Calculated properties

We ran r2SCAN+rVV10 on LiIn2GeBr5 (Cmc21) and found that its number of 5s electrons per indium atom in filled states is 1.9, its In 5s-band center vs. VBM (occupied states) is -2.58 eV, its number of 5p electrons per indium atom in filled states is 0.9, its number of 4s electrons per germanium atom in filled states is 2.0, its Ge 4s-band center vs. VBM (occupied states) is -6.76 eV and its number of 4p electrons per germanium atom in filled states is 1.6.
We ran r2SCAN on Ca3UP4 (P2/c, No. 13) and found that its number of 6d electrons per uranium atom in filled states is 3.1, its number of 5f electrons per uranium atom in filled states is 2.7, its U 5f-band center vs. VBM (occupied states) is -0.53 eV, its number of 3p electrons per phosphorus atom in filled states is 4.2 and its P 3p-band center vs. VBM (occupied states) is -1.13 eV.
We ran r2SCAN on LaFe2Ga2C (P4/mmm, No. 123) and found that its number of 4s electrons per gallium atom in filled states is 1.2, its Ga 4s-band center vs. EF (occupied states) is -6.85 eV, its number of 4p electrons per gallium atom in filled states is 2.2, its Ga 4p-band center vs. EF (occupied states) is -2.95 eV, its number of 2p electrons per carbon atom in filled states is 3.3 and its C 2p-band center vs. EF (occupied states) is -4.02 eV.
When Ni9CuGe2 (P4/mmm, No. 123) is calculated with r2SCAN, the number of 3d electrons per nickel atom in filled states is 8.9, the Ni 3d-band center vs. EF (occupied states) is -2.03 eV, the number of 3d electrons per copper atom in filled states is 9.7, the Cu 3d-band center vs. EF (occupied states) is -2.94 eV, the number of 4s electrons per germanium atom in filled states is 1.5 and the Ge 4s-band center vs. EF (occupied states) is -9.87 eV.
We ran r2SCAN on ScPd4Ga2Al (R-3m, No. 166) and found that its number of 3d electrons per scandium atom in filled states is 1.7, its Sc 3d-band center vs. EF (occupied states) is -2.94 eV, its number of 4d electrons per palladium atom in filled states is 9.3, its Pd 4d-band center vs. EF (occupied states) is -3.81 eV, its number of 4s electrons per gallium atom in filled states is 1.1 and its Ga 4s-band center vs. EF (occupied states) is -7.28 eV.
We ran r2SCAN+U on BaEr2CoO5 (Pnma, No. 62) and found that its number of 5p electrons per barium atom in filled states is 5.8, its Ba 5p-band center vs. VBM (occupied states) is -11.56 eV, its number of 5d electrons per erbium atom in filled states is 1.3, its Er 5d-band center vs. VBM (occupied states) is -3.22 eV, its number of 3d electrons per cobalt atom in filled states is 7.2 and its Co 3d-band center vs. VBM (occupied states) is -2.92 eV.
We ran r2SCAN on TiPd12Bi3 (P4/mmm, No. 123) and found that its number of 3d electrons per titanium atom in filled states is 2.6, its Ti 3d-band center vs. EF (occupied states) is -2.80 eV, its number of 4d electrons per palladium atom in filled states is 9.3, its Pd 4d-band center vs. EF (occupied states) is -3.04 eV, its number of 6s electrons per bismuth atom in filled states is 1.7 and its Bi 6s-band center vs. EF (occupied states) is -11.51 eV.
We ran r2SCAN+U+rVV10 on MgNiF6 (R-3m) and found that its number of 3d electrons per nickel atom in filled states is 7.7, its Ni 3d-band center vs. VBM (occupied states) is -3.27 eV, its number of 2p electrons per fluorine atom in filled states is 5.6 and its F 2p-band center vs. VBM (occupied states) is -1.66 eV.